Relaxed structures from a DFT study of OH on Se's site in free-standing monolayer SnSe (puckered)

They can include metastable forms and reference structures, such as a clean host or a free molecule. Learned potentials proposed many of the starting structures, and made any amorphous part.

A slab (HOSe49Sn50, charge -2, net moment 1 μB), relaxed in HSE06:
101
Lattice="20.9809 0 0 0 22.5508 0 0 0 19" pbc="T T F"
Sn 0 4.616 7.627
Sn 4.222 4.571 7.736
Sn 16.756 4.574 7.734
Se 2.099 2.738 7.795
Se 18.879 2.739 7.791
Sn 8.377 4.474 7.776
Sn 12.603 4.475 7.774
Sn 0 9.109 7.79
Sn 4.217 9.092 7.777
Sn 8.403 9.077 7.763
Sn 12.577 9.078 7.762
Sn 16.764 9.093 7.776
Sn 8.389 13.576 7.837
Sn 12.593 13.576 7.837
Se 2.1 7.226 7.905
Se 6.29 7.194 7.926
Se 10.49 7.189 7.906
Se 14.691 7.195 7.924
Se 18.881 7.227 7.904
Se 10.492 11.658 7.922
Sn 0 13.639 7.944
Sn 4.191 13.636 7.909
Sn 16.791 13.636 7.908
Sn 8.385 18.06 7.933
Sn 12.6 18.062 7.934
Sn 8.341 22.539 7.92
Sn 12.643 22.539 7.919
Se 6.277 2.626 7.981
Se 10.49 2.606 7.993
Se 14.703 2.627 7.977
Se 2.097 11.735 8.028
Se 6.269 11.719 7.986
Se 14.713 11.718 7.986
Se 18.885 11.735 8.028
Sn 4.06 22.441 7.985
Sn 16.926 22.441 7.981
Se 6.306 16.179 8.068
Se 10.492 16.194 8.075
Se 14.679 16.181 8.068
Sn 4.146 18.11 8.067
Sn 16.838 18.112 8.069
Sn 0 18.182 8.146
Se 10.492 20.702 8.088
Sn 0.003 0.312 8.165
Se 2.079 16.197 8.201
Se 18.904 16.196 8.203
Se 6.249 20.649 8.155
Se 14.736 20.65 8.156
Se 1.996 20.653 8.469
Se 18.99 20.657 8.474
Se 0 4.912 10.296
Sn 1.787 2.022 10.358
Sn 19.192 2.031 10.356
Se 4.189 4.912 10.389
Se 8.394 4.935 10.413
Se 12.587 4.936 10.411
Se 16.792 4.912 10.387
Se 4.202 9.416 10.44
Se 8.395 9.417 10.414
Se 12.586 9.416 10.413
Se 16.779 9.415 10.439
Se 0 9.429 10.458
Se 8.425 13.837 10.488
Se 12.557 13.838 10.488
Se 8.376 0.436 10.555
Se 12.61 0.437 10.554
Se 4.154 0.481 10.58
Se 16.832 0.486 10.576
Sn 2.081 6.761 10.555
Sn 6.267 6.792 10.587
Sn 10.49 6.822 10.566
Sn 14.713 6.793 10.585
Sn 18.901 6.761 10.553
Sn 6.32 11.291 10.638
Sn 14.661 11.29 10.637
Sn 10.49 11.361 10.595
Se 0.001 13.892 10.619
Se 4.227 13.914 10.579
Se 16.755 13.912 10.579
Se 8.422 18.441 10.597
Se 12.562 18.442 10.598
Sn 6.234 2.33 10.66
Sn 10.492 2.289 10.667
Sn 14.75 2.332 10.656
Sn 2.107 11.29 10.669
Sn 18.873 11.29 10.669
Sn 10.491 15.687 10.721
Sn 6.258 15.883 10.739
Sn 14.725 15.883 10.739
Se 4.339 18.222 10.714
Se 16.645 18.223 10.717
Sn 10.492 20.351 10.745
Sn 2.122 15.771 10.84
Sn 18.86 15.77 10.841
Se 0.002 18.301 10.845
Sn 6.266 20.225 10.814
Sn 14.718 20.226 10.814
H 0.003 22.341 10.894
Sn 1.889 20.375 11.147
Sn 19.096 20.374 11.151
O 0.003 21.492 11.373

A slab (HOSe49Sn50, charge +1), relaxed in HSE06:
101
Lattice="20.9809 0 0 0 22.5508 0 0 0 19" pbc="T T F"
Sn 20.895 0.067 7.94
Sn 12.598 4.514 8.048
Sn 0.002 4.597 7.971
Sn 4.237 4.563 8.05
Sn 16.759 4.555 8.016
Sn 16.767 9.062 8.044
Sn 20.973 9.074 8.046
Sn 16.768 22.535 7.989
Sn 8.382 0.015 8.094
Sn 12.578 0.011 8.067
Sn 4.17 0.102 8.143
Se 18.891 2.701 8.137
Sn 8.435 4.556 8.069
Sn 8.406 9.034 8.109
Sn 4.195 9.063 8.073
Sn 12.614 9.05 8.084
Sn 0.001 13.543 8.078
Sn 4.205 13.555 8.112
Sn 8.381 13.553 8.126
Sn 12.555 13.559 8.127
Sn 16.771 13.558 8.082
Sn 0.012 18.02 8.069
Sn 16.769 18.03 8.075
Sn 4.17 18.082 8.145
Sn 12.564 18.069 8.114
Se 14.694 2.643 8.22
Se 2.08 2.687 8.19
Se 2.109 7.193 8.244
Se 18.863 7.202 8.218
Sn 8.363 18.113 8.153
Se 18.888 20.662 8.214
Se 10.495 2.649 8.286
Se 6.328 2.697 8.281
Se 6.269 7.129 8.27
Se 10.513 7.186 8.275
Se 14.692 7.162 8.283
Se 10.446 11.649 8.325
Se 2.106 11.678 8.284
Se 6.314 11.673 8.321
Se 14.65 11.708 8.288
Se 18.875 11.676 8.273
Se 2.118 16.156 8.315
Se 10.453 16.229 8.347
Se 14.667 16.169 8.325
Se 18.882 16.178 8.284
Se 6.243 20.735 8.344
Se 10.48 20.685 8.306
Se 14.683 20.687 8.268
Se 6.245 16.242 8.367
Se 2.01 20.847 8.441
O 20.588 0.663 10.007
Se 16.841 0.415 10.645
Se 20.953 4.972 10.643
H 0.03 0.134 10.69
Se 12.621 0.402 10.734
Sn 19.053 2.148 10.743
Se 12.626 4.885 10.719
Se 16.826 4.864 10.691
Se 8.439 4.969 10.744
Se 4.189 9.425 10.744
Se 16.771 9.43 10.717
Se 20.975 9.407 10.722
Se 20.975 18.376 10.74
Se 8.414 0.401 10.76
Se 4.221 0.571 10.797
Se 4.098 4.822 10.758
Se 8.349 9.334 10.797
Se 12.597 9.425 10.759
Se 4.201 13.9 10.786
Se 12.544 13.92 10.802
Se 16.774 13.914 10.755
Se 20.971 13.912 10.751
Se 8.377 13.954 10.796
Se 4.131 18.506 10.83
Se 8.359 18.496 10.822
Se 12.606 18.469 10.78
Se 16.81 18.461 10.753
Sn 14.743 2.29 10.891
Sn 2.324 2.626 10.854
Sn 14.735 6.736 10.945
Sn 2.039 6.832 10.908
Sn 10.574 6.802 10.944
Sn 18.862 6.82 10.886
Sn 6.428 6.874 10.922
Sn 18.871 11.29 10.94
Sn 18.859 20.261 10.878
Sn 14.679 20.354 10.942
Sn 6.382 2.339 10.96
Sn 10.538 2.267 10.952
Sn 2.089 11.294 10.952
Sn 6.27 11.285 10.984
Sn 10.501 11.254 10.982
Sn 14.698 11.31 10.956
Sn 2.085 15.771 10.982
Sn 6.281 15.787 11.025
Sn 10.465 15.829 11.008
Sn 14.661 15.769 10.986
Sn 18.881 15.781 10.958
Sn 10.497 20.344 10.982
Sn 6.298 20.393 11.007
Sn 2.054 20.241 11.06

A slab (HOSe49Sn50, net moment 1 μB), relaxed in HSE06:
101
Lattice="20.9809 0 0 0 22.5508 0 0 0 19" pbc="T T F"
Sn 0 17.948 7.827
Se 2.12 20.606 7.899
Se 18.861 20.607 7.899
Sn 4.173 0.075 8.022
Sn 16.807 0.075 8.022
Sn 0 13.526 7.992
Sn 4.227 13.535 8.017
Sn 16.753 13.535 8.017
Sn 4.204 18.06 7.98
Sn 8.394 18.099 8.05
Sn 12.586 18.099 8.05
Sn 16.776 18.06 7.979
Sn 8.383 0.056 8.077
Sn 12.598 0.056 8.076
Sn 0 4.547 8.101
Sn 4.135 4.519 8.123
Sn 8.372 4.528 8.127
Sn 12.609 4.528 8.128
Sn 16.846 4.519 8.124
Sn 8.409 9.025 8.099
Sn 12.573 9.025 8.1
Sn 0 9.064 8.073
Sn 4.216 9.052 8.081
Sn 16.765 9.052 8.082
Sn 8.401 13.57 8.075
Sn 12.58 13.571 8.075
Se 2.137 16.136 8.115
Se 18.843 16.136 8.115
Se 2.115 11.669 8.217
Se 18.865 11.669 8.218
Se 6.311 16.201 8.22
Se 10.49 16.23 8.248
Se 14.67 16.201 8.22
Se 6.264 20.749 8.219
Se 14.716 20.749 8.218
Se 6.246 2.654 8.292
Se 10.49 2.664 8.292
Se 14.735 2.653 8.292
Se 10.491 7.124 8.311
Se 2.107 7.197 8.289
Se 6.307 7.164 8.29
Se 14.674 7.163 8.29
Se 18.873 7.197 8.289
Se 6.332 11.666 8.258
Se 10.491 11.693 8.279
Se 14.648 11.666 8.259
Se 10.49 20.736 8.251
Sn 0 22.331 8.257
Se 2.035 2.663 8.405
Se 18.946 2.662 8.404
Se 0 18.35 10.477
Se 0 13.945 10.645
Se 4.103 18.503 10.643
Se 16.878 18.503 10.642
Sn 1.973 20.351 10.577
Sn 19.008 20.352 10.577
Se 4.053 0.371 10.697
Se 8.362 0.398 10.748
Se 12.619 0.398 10.747
Se 16.927 0.37 10.697
Se 0 9.47 10.731
Se 4.205 9.455 10.745
Se 16.776 9.455 10.745
Se 4.206 13.944 10.674
Se 16.775 13.945 10.674
Se 8.39 13.984 10.739
Se 12.59 13.985 10.739
Se 8.36 18.486 10.709
Se 12.621 18.486 10.709
Se 8.378 4.882 10.793
Se 12.603 4.882 10.793
Se 0 4.986 10.779
Se 4.199 4.97 10.782
Se 16.783 4.969 10.782
Se 8.405 9.433 10.762
Se 12.576 9.433 10.762
Sn 2.1 15.829 10.797
Sn 18.881 15.829 10.797
H 0.002 0.555 10.864
Sn 6.194 2.203 10.942
Sn 14.786 2.203 10.942
Sn 2.106 11.345 10.892
Sn 6.314 11.322 10.926
Sn 10.491 11.311 10.942
Sn 14.667 11.322 10.926
Sn 18.875 11.345 10.892
Sn 6.286 15.845 10.883
Sn 14.694 15.846 10.883
Sn 10.49 15.868 10.915
Sn 10.49 20.333 10.912
Sn 6.226 20.366 10.881
Sn 14.755 20.367 10.88
Sn 10.49 2.265 10.95
Sn 10.49 6.743 10.977
Sn 6.316 6.806 10.956
Sn 14.665 6.805 10.957
Sn 2.134 6.872 10.954
Sn 18.847 6.872 10.955
Sn 1.983 2.465 11.097
Sn 19 2.465 11.096
O 0.002 1.476 11.173

A slab (HOSe49Sn50, net moment 1 μB), relaxed in HSE06:
101
Lattice="20.9809 0 0 0 22.5508 0 0 0 19" pbc="T T F"
Sn 4.211 0 8.05
Sn 0.092 0.091 7.959
Sn 20.971 4.593 8.028
Sn 8.399 0.041 8.14
Sn 8.375 4.54 8.132
Sn 4.237 4.586 8.085
Sn 16.732 4.582 8.131
Sn 0.001 9.081 8.101
Sn 4.216 9.075 8.119
Sn 16.761 9.072 8.136
Sn 4.233 13.56 8.133
Sn 20.975 13.555 8.13
Sn 20.973 18.021 8.093
Sn 4.205 18.061 8.133
Sn 12.588 0.039 8.16
Sn 16.803 0.09 8.163
Se 2.102 2.729 8.175
Se 18.881 2.692 8.231
Sn 12.564 4.561 8.154
Sn 8.416 9.07 8.163
Sn 12.533 9.067 8.174
Sn 8.406 13.592 8.188
Sn 12.592 13.593 8.194
Sn 16.747 13.562 8.151
Sn 8.411 18.091 8.173
Sn 12.598 18.121 8.197
Sn 16.805 18.107 8.194
Se 2.084 20.672 8.22
Se 6.281 2.644 8.279
Se 10.481 2.659 8.334
Se 14.669 2.675 8.329
Se 10.474 7.143 8.338
Se 2.108 7.204 8.265
Se 6.305 7.184 8.332
Se 14.683 7.155 8.319
Se 18.867 7.203 8.284
Se 2.109 11.688 8.304
Se 6.331 11.688 8.333
Se 18.863 11.691 8.312
Se 2.104 16.179 8.302
Se 18.857 16.167 8.324
Se 6.297 20.694 8.305
Se 10.493 20.696 8.349
Se 10.523 11.678 8.373
Se 14.656 11.675 8.352
Se 6.308 16.183 8.353
Se 10.514 16.225 8.379
Se 14.725 16.248 8.38
Se 14.72 20.733 8.365
Se 18.98 20.84 8.388
O 0.388 0.683 10.026
H 0.013 0.108 10.707
Se 4.123 0.399 10.703
Se 0.011 4.954 10.698
Se 8.352 0.414 10.803
Se 12.576 0.411 10.823
Se 16.789 0.496 10.825
Sn 1.912 2.173 10.781
Se 16.891 4.813 10.829
Se 4.151 4.88 10.757
Se 8.354 4.891 10.801
Se 12.573 4.938 10.825
Se 4.198 9.437 10.786
Se 8.402 9.431 10.833
Se 16.788 9.431 10.803
Se 20.979 9.42 10.773
Se 0.001 13.928 10.795
Se 4.204 13.917 10.802
Se 16.776 13.911 10.821
Se 20.977 18.374 10.76
Se 4.133 18.49 10.8
Se 8.369 18.48 10.835
Sn 6.211 2.286 10.944
Sn 18.718 2.536 10.891
Sn 2.094 6.823 10.928
Sn 18.927 6.838 10.946
Se 12.616 9.359 10.852
Se 8.406 13.953 10.855
Se 12.619 13.986 10.857
Se 12.615 18.493 10.863
Se 16.881 18.534 10.866
Sn 2.054 20.314 10.888
Sn 10.451 2.279 10.995
Sn 14.654 2.316 11.001
Sn 6.246 6.757 10.989
Sn 10.442 6.783 11.005
Sn 14.634 6.828 10.967
Sn 2.096 11.316 10.968
Sn 6.289 11.311 10.998
Sn 10.505 11.27 11.029
Sn 14.701 11.299 11.014
Sn 18.885 11.32 10.976
Sn 2.099 15.806 10.972
Sn 6.289 15.807 11.015
Sn 10.508 15.84 11.041
Sn 14.728 15.838 11.041
Sn 18.88 15.811 10.99
Sn 10.485 20.35 11.021
Sn 18.981 20.342 11.02
Sn 6.273 20.363 10.976
Sn 14.704 20.388 11.027

A slab (HOSe49Sn50, charge -1), relaxed in HSE06:
101
Lattice="20.9809 0 0 0 22.5508 0 0 0 19" pbc="T T F"
Se 18.85 2.757 7.236
Sn 12.623 4.444 7.241
Sn 16.762 4.55 7.171
Sn 8.432 9.064 7.218
Sn 12.596 9.081 7.22
Sn 16.8 9.066 7.235
Sn 0.078 4.522 7.317
Sn 8.397 4.5 7.309
Sn 0.009 9.044 7.293
Sn 4.226 9.027 7.282
Sn 8.383 13.523 7.282
Sn 16.806 13.637 7.34
Sn 12.624 13.672 7.285
Sn 4.204 4.533 7.402
Se 6.317 7.172 7.436
Se 10.538 7.184 7.39
Se 14.689 7.218 7.394
Se 18.888 7.172 7.437
Se 10.445 11.68 7.392
Se 14.72 11.775 7.428
Sn 0.022 13.595 7.403
Sn 4.188 13.562 7.374
Sn 12.585 18.001 7.383
Sn 8.353 18.142 7.433
Sn 16.921 22.325 7.446
Sn 12.612 22.536 7.403
Sn 8.329 0.007 7.45
Se 10.503 2.608 7.51
Se 14.71 2.581 7.462
Se 2.103 7.177 7.484
Se 2.097 11.692 7.52
Se 6.275 11.662 7.473
Se 18.9 11.726 7.5
Se 14.603 16.102 7.538
Se 10.412 16.213 7.542
Sn 4.142 18.092 7.523
Sn 16.947 18.223 7.533
Se 6.307 2.644 7.624
Se 6.212 16.27 7.579
Se 14.695 20.623 7.63
Se 10.458 20.694 7.604
Sn 4.026 0.102 7.668
Se 2.119 16.164 7.729
Se 18.995 16.27 7.677
Sn 0.056 18.167 7.676
Se 6.201 20.728 7.73
Se 2.157 2.688 7.887
Se 18.841 20.425 8.048
Se 1.698 21.118 8.219
Sn 0.308 0.539 9.45
Sn 18.884 2.243 9.835
Se 16.801 4.879 9.847
Se 12.629 4.925 9.883
Se 8.46 4.983 9.941
Se 4.206 9.395 9.949
Se 8.426 9.388 9.875
Se 16.765 9.445 9.893
Se 12.613 9.465 9.881
Se 12.477 13.817 9.948
Se 12.607 0.41 10.047
Se 16.813 0.427 10.037
Se 20.959 4.95 9.96
Se 4.272 5.026 10.015
Sn 14.726 6.783 10.048
Se 20.967 9.411 9.957
Se 8.341 13.896 9.956
Se 16.797 13.929 10.014
Se 8.429 0.437 10.103
Sn 14.721 2.303 10.137
Sn 10.547 6.841 10.057
Sn 18.88 6.779 10.105
Sn 6.364 6.892 10.117
Sn 6.338 11.241 10.131
Sn 14.69 11.342 10.086
Sn 18.868 11.29 10.149
Sn 10.536 11.355 10.055
Se 4.243 13.841 10.051
Se 0.013 13.871 10.087
Se 8.381 18.438 10.103
Se 12.532 18.395 10.062
Sn 10.539 2.3 10.187
Sn 2.108 6.809 10.153
Sn 2.104 11.257 10.171
Sn 10.471 15.721 10.188
Sn 6.288 15.763 10.229
Sn 14.701 15.843 10.193
Se 16.569 18.14 10.178
Se 4.183 18.431 10.184
Se 4.35 0.493 10.298
Sn 6.393 2.375 10.308
Sn 18.893 15.754 10.312
Sn 14.66 20.174 10.287
Sn 10.483 20.316 10.257
Sn 2.137 15.696 10.359
Se 0.073 18.306 10.383
Sn 6.303 20.309 10.366
Sn 2.307 2.304 10.622
Sn 18.917 20.141 10.701
Sn 2.097 20.202 10.735
O 20.647 21.627 10.947
H 20.659 22.005 11.829

A slab (HOSe49Sn50, charge -1), relaxed in HSE06:
101
Lattice="20.9809 0 0 0 22.5508 0 0 0 19" pbc="T T F"
Sn 4.329 0 7.679
Se 2.226 20.674 7.763
Sn 8.458 0.069 7.871
Se 2.114 2.693 7.924
Sn 4.208 4.616 7.889
Sn 8.441 4.602 7.901
Sn 4.158 9.042 7.922
Sn 8.416 9.086 7.934
Sn 8.391 13.536 7.888
Sn 4.171 13.578 7.91
Sn 12.617 13.552 7.944
Sn 8.421 18.023 7.858
Sn 12.592 18.048 7.922
Sn 4.213 18.067 7.866
Sn 12.651 0.041 8.002
Sn 0.269 0.132 8.018
Se 6.324 2.745 7.998
Sn 12.661 4.587 8.016
Sn 16.829 9.047 8.047
Sn 20.961 9.043 8.011
Sn 12.661 9.054 7.994
Sn 16.813 13.611 8.015
Sn 20.972 13.613 7.981
Se 6.326 16.162 8.038
Sn 20.945 18.195 7.989
Se 6.382 20.704 7.998
Sn 16.878 0.023 8.127
Se 10.532 2.728 8.127
Sn 20.908 4.429 8.065
Se 6.28 7.201 8.095
Se 10.532 7.212 8.14
Se 10.501 11.645 8.075
Se 2.071 11.719 8.133
Se 6.258 11.692 8.074
Se 10.497 16.155 8.076
Se 14.679 16.193 8.109
Se 2.07 16.272 8.101
Sn 16.775 18.136 8.058
Se 10.525 20.741 8.096
Sn 16.939 4.395 8.205
Se 2.056 7.164 8.158
Se 14.757 7.152 8.228
Se 14.742 11.712 8.18
Se 18.892 11.725 8.195
Se 18.892 16.272 8.192
Se 14.695 20.701 8.245
Se 14.724 2.684 8.288
Se 18.892 7.175 8.268
Se 18.984 20.815 8.434
Se 18.973 2.455 8.645
Se 4.236 0.398 10.339
Sn 1.819 1.72 10.403
Sn 2.14 20.553 10.437
Se 8.376 0.461 10.524
Se 8.37 13.911 10.542
Se 8.388 18.446 10.515
Se 4.235 18.475 10.517
Sn 6.256 2.346 10.65
Se 4.198 4.897 10.552
Se 8.379 4.953 10.567
Se 4.192 9.455 10.574
Se 8.382 9.462 10.582
Se 12.609 9.468 10.645
Se 12.56 13.91 10.586
Se 0.027 14.01 10.637
Se 4.189 13.996 10.563
Se 12.493 18.394 10.586
Se 0.109 18.621 10.635
Se 12.533 0.437 10.662
Se 0.057 4.905 10.699
Se 12.583 4.971 10.674
Se 0.021 9.47 10.668
Se 16.807 9.474 10.701
Sn 6.29 11.329 10.743
Se 16.821 14.027 10.676
Sn 10.489 15.758 10.747
Sn 6.282 15.854 10.708
Se 16.633 18.317 10.709
Sn 6.308 20.322 10.674
H 20.698 0.089 10.812
Se 16.598 0.333 10.812
Sn 10.451 2.326 10.786
Se 16.811 4.936 10.819
Sn 2.108 6.76 10.825
Sn 6.244 6.799 10.76
Sn 10.473 6.837 10.801
Sn 2.115 11.34 10.796
Sn 14.698 11.342 10.843
Sn 10.501 11.367 10.75
Sn 2.115 15.914 10.766
Sn 14.732 15.921 10.795
Sn 18.913 15.896 10.845
Sn 10.456 20.318 10.751
Sn 14.595 2.298 10.943
Sn 14.728 6.815 10.894
Sn 18.963 6.763 10.933
Sn 18.911 11.343 10.855
Sn 14.625 20.208 10.891
Sn 18.94 20.511 11.094
O 19.867 0.015 11.319
Sn 18.807 1.894 11.321

A slab (HOSe49Sn50, charge -2, net moment 1 μB), relaxed in HSE06:
101
Lattice="20.9809 0 0 0 22.5508 0 0 0 19" pbc="T T F"
Sn -0.001 18.013 7.833
Se 2.138 20.562 7.886
Se 18.84 20.559 7.892
Sn 8.381 13.534 8.018
Sn 12.601 13.538 8.022
Sn 4.193 13.568 8.009
Sn 16.789 13.572 8.013
Sn 20.977 13.572 8
Sn 4.211 18.066 8.011
Sn 8.394 18.054 8.006
Sn 12.592 18.053 8.008
Sn 16.765 18.068 8.017
Sn 8.362 0.048 8.087
Sn 4.156 0.092 8.071
Sn 12.625 0.05 8.091
Sn 16.824 0.093 8.076
Sn 8.36 4.533 8.133
Sn 12.625 4.534 8.135
Sn 20.978 4.561 8.135
Sn 8.398 9.043 8.076
Sn 12.587 9.047 8.078
Sn -0.001 9.091 8.091
Sn 4.189 9.058 8.076
Sn 16.788 9.063 8.081
Se 2.112 16.141 8.087
Se 6.348 16.133 8.127
Se 14.633 16.126 8.131
Se 18.867 16.14 8.088
Sn 4.109 4.534 8.153
Sn 16.871 4.54 8.156
Se 10.49 11.609 8.163
Se 2.104 11.656 8.178
Se 6.28 11.656 8.189
Se 14.701 11.657 8.192
Se 18.875 11.653 8.181
Se 10.491 16.195 8.154
Se 6.252 20.743 8.207
Se 10.493 20.744 8.203
Se 14.73 20.738 8.213
Sn 20.977 22.307 8.187
Se 6.241 2.656 8.281
Se 10.491 2.673 8.266
Se 14.742 2.656 8.286
Se 6.282 7.149 8.25
Se 10.492 7.148 8.255
Se 14.698 7.148 8.255
Se 2.091 7.172 8.272
Se 18.889 7.174 8.274
Se 2.027 2.641 8.417
Se 18.95 2.64 8.414
Se 0.003 18.402 10.483
Sn 1.716 20.582 10.513
Sn 19.272 20.582 10.518
Se 0.001 13.942 10.645
Se 4.07 0.393 10.736
Se 8.378 0.381 10.75
Se 16.913 0.394 10.741
Se 8.392 9.428 10.725
Se 12.587 9.431 10.727
Se 0.002 9.488 10.743
Se 4.205 9.45 10.73
Se 16.776 9.455 10.734
Se 8.414 13.885 10.659
Se 12.561 13.887 10.663
Se 4.198 13.973 10.66
Se 16.786 13.975 10.664
Se 4.265 18.311 10.658
Se 16.713 18.307 10.664
Se 8.397 18.433 10.663
Se 12.582 18.43 10.666
Se 12.603 0.384 10.753
H -0.002 0.558 10.79
Se 8.389 4.893 10.787
Se 12.59 4.895 10.79
Se 0.001 4.998 10.802
Se 4.211 4.972 10.801
Se 16.772 4.977 10.805
Sn 2.119 11.363 10.847
Sn 10.488 11.422 10.837
Sn 2.12 15.85 10.763
Sn 10.487 15.774 10.82
Sn 18.865 15.851 10.764
Sn 6.243 15.965 10.806
Sn 14.738 15.962 10.811
Sn 6.226 2.225 10.929
Sn 14.756 2.223 10.934
Sn 10.487 2.285 10.919
Sn 6.338 6.849 10.912
Sn 10.488 6.808 10.917
Sn 14.639 6.848 10.917
Sn 2.153 6.875 10.934
Sn 18.834 6.876 10.936
Sn 6.346 11.348 10.855
Sn 14.634 11.347 10.858
Sn 18.867 11.361 10.85
Sn 6.238 20.263 10.857
Sn 10.489 20.347 10.852
Sn 14.739 20.256 10.863
Sn 1.979 2.452 11.094
Sn 18.998 2.455 11.091
O -0.002 1.458 11.167

A slab (HOSe49Sn50, charge -2, net moment 1 μB), relaxed in HSE06:
101
Lattice="20.9809 0 0 0 22.5508 0 0 0 19" pbc="T T F"
Sn 0.013 4.635 7.665
Sn 4.225 4.602 7.742
Sn 16.754 4.617 7.748
Se 18.849 2.821 7.838
Sn 8.381 4.512 7.817
Sn 12.623 4.495 7.819
Sn 4.232 9.091 7.821
Sn 8.431 9.112 7.821
Sn 12.562 9.127 7.832
Sn 16.75 9.135 7.83
Sn 20.979 9.121 7.819
Sn 8.378 0.021 7.909
Sn 12.622 0.015 7.916
Se 2.12 2.794 7.877
Se 18.863 7.261 7.944
Sn 0.008 13.632 7.936
Sn 4.213 13.612 7.918
Sn 8.386 13.574 7.907
Sn 12.596 13.66 7.926
Sn 16.773 13.657 7.93
Sn 16.893 22.415 7.941
Sn 4.114 22.492 7.94
Se 10.501 2.639 8.017
Se 14.719 2.642 8
Se 6.291 2.663 8.003
Se 2.095 7.238 7.95
Se 6.318 7.227 7.97
Se 10.514 7.21 7.982
Se 14.66 7.26 7.989
Se 2.104 11.737 8.049
Se 10.446 11.691 8.038
Sn 12.581 18.004 7.958
Sn 0.033 18.112 8.02
Sn 8.367 18.08 7.968
Sn 4.147 18.166 8.02
Sn 16.882 18.182 8.009
Se 6.275 11.696 8.052
Se 14.698 11.759 8.051
Se 18.882 11.754 8.054
Se 14.579 16.089 8.125
Se 6.289 16.22 8.127
Se 10.452 16.174 8.142
Se 18.915 16.213 8.149
Se 6.293 20.675 8.115
Se 10.492 20.719 8.102
Se 14.691 20.661 8.126
Se 2.121 16.193 8.157
Se 18.768 20.401 8.285
Se 2.102 20.628 8.272
Sn 0.057 0.344 8.751
Se 20.966 4.94 10.34
Sn 19.101 2.291 10.447
Se 4.209 4.954 10.395
Se 16.781 4.962 10.412
Se 16.878 0.441 10.545
Se 4.159 0.455 10.55
Sn 1.851 2.195 10.499
Se 8.407 4.946 10.46
Se 12.604 4.931 10.463
Se 4.184 9.411 10.489
Se 8.387 9.407 10.48
Se 12.589 9.471 10.493
Se 16.781 9.453 10.495
Se 20.979 9.45 10.485
Se 12.618 0.447 10.557
Se 8.378 0.454 10.551
Sn 2.11 6.78 10.599
Sn 6.289 6.819 10.629
Sn 10.5 6.813 10.634
Sn 14.699 6.819 10.64
Sn 18.883 6.807 10.592
Se 12.5 13.827 10.591
Se 0.014 13.926 10.605
Se 4.222 13.915 10.585
Se 8.364 13.89 10.575
Se 16.787 13.952 10.598
Se 8.392 18.485 10.625
Se 12.548 18.453 10.615
Sn 6.214 2.316 10.673
Sn 10.503 2.308 10.686
Sn 14.793 2.285 10.667
Sn 2.105 11.303 10.695
Sn 6.318 11.263 10.703
Sn 14.666 11.341 10.7
Sn 18.88 11.322 10.699
Sn 10.502 11.371 10.695
Se 16.605 18.204 10.671
Se 0.047 18.324 10.705
Se 4.248 18.375 10.687
O 20.821 21.615 10.666
Sn 10.475 15.715 10.792
Sn 2.135 15.797 10.806
Sn 6.279 15.84 10.772
Sn 18.887 15.814 10.798
Sn 14.722 15.895 10.778
Sn 14.699 20.245 10.785
Sn 6.266 20.333 10.782
Sn 10.482 20.364 10.76
Sn 2.05 20.312 10.904
Sn 19.013 20.281 10.93
H 20.836 22.307 11.335

A slab (HOSe49Sn50, charge +1), relaxed in rev-vdW-DF2:
101
Lattice="21.3365 0 0 0 21.9672 0 0 0 19" pbc="T T F"
Sn 4.276 0.069 8.042
Sn 0.045 0.154 7.953
Sn 21.325 4.537 7.998
Sn 8.537 0.083 8.113
Sn 12.796 0.081 8.126
Sn 17.071 0.115 8.12
Se 2.129 2.586 8.109
Se 19.216 2.56 8.12
Sn 4.286 4.501 8.062
Sn 8.525 4.471 8.107
Sn 12.777 4.487 8.115
Sn 17.032 4.502 8.076
Sn 0 8.905 8.095
Sn 4.268 8.892 8.11
Sn 8.513 8.87 8.149
Sn 17.069 8.897 8.124
Sn 4.276 13.273 8.146
Sn 21.331 13.264 8.135
Sn 4.269 17.645 8.133
Sn 21.329 17.643 8.114
Se 6.398 2.537 8.203
Se 14.919 2.562 8.237
Se 2.146 6.966 8.195
Se 19.192 6.964 8.212
Sn 12.793 8.872 8.164
Sn 8.548 13.277 8.184
Sn 12.806 13.274 8.183
Sn 17.06 13.28 8.163
Sn 8.55 17.669 8.163
Sn 12.811 17.692 8.184
Sn 17.083 17.678 8.179
Se 2.108 20.122 8.232
Se 6.398 20.117 8.244
Se 10.665 2.54 8.252
Se 6.395 6.933 8.266
Se 14.958 6.913 8.255
Se 10.657 6.955 8.26
Se 2.142 11.335 8.258
Se 10.699 11.322 8.314
Se 14.912 11.339 8.298
Se 19.195 11.339 8.265
Se 6.431 11.354 8.278
Se 2.139 15.725 8.267
Se 6.401 15.723 8.313
Se 10.683 15.747 8.319
Se 19.188 15.712 8.284
Se 14.983 15.773 8.341
Se 10.671 20.106 8.276
Se 14.953 20.13 8.282
Se 19.284 20.222 8.351
O 0.258 0.738 10.076
H 0.026 0.052 10.733
Se 4.216 0.367 10.746
Se 0.01 4.77 10.718
Se 12.793 0.349 10.842
Se 8.515 0.352 10.829
Se 17.061 0.426 10.825
Sn 1.972 2.195 10.777
Sn 19.078 2.469 10.822
Se 17.175 4.642 10.82
Se 4.21 4.681 10.784
Se 8.506 4.72 10.827
Se 12.784 4.765 10.835
Se 0.004 9.124 10.816
Se 4.271 9.128 10.83
Se 17.074 9.131 10.843
Se -0.002 17.882 10.83
Sn 6.348 2.292 10.921
Sn 2.127 6.689 10.908
Sn 19.238 6.703 10.923
Se 8.529 9.127 10.87
Se 12.836 9.073 10.895
Se 0.006 13.517 10.853
Se 4.276 13.519 10.865
Se 8.561 13.522 10.908
Se 17.064 13.512 10.883
Se 12.812 13.551 10.903
Se 8.511 17.947 10.876
Se 4.224 17.965 10.864
Se 12.822 17.957 10.899
Se 17.142 18.003 10.913
Sn 2.171 19.805 10.933
Sn 10.632 2.285 10.964
Sn 14.896 2.308 10.959
Sn 6.345 6.624 10.973
Sn 10.618 6.673 10.975
Sn 14.849 6.717 10.953
Sn 10.647 11.03 11.017
Sn 2.137 11.061 10.972
Sn 6.381 11.068 10.992
Sn 14.962 11.066 11.009
Sn 19.201 11.065 10.98
Sn 2.123 15.446 10.985
Sn 6.426 15.426 11.02
Sn 14.927 15.443 11.047
Sn 19.219 15.448 10.999
Sn 10.682 15.494 11.03
Sn 19.202 19.818 11.031
Sn 6.41 19.911 10.962
Sn 10.657 19.874 10.998
Sn 14.911 19.934 10.997
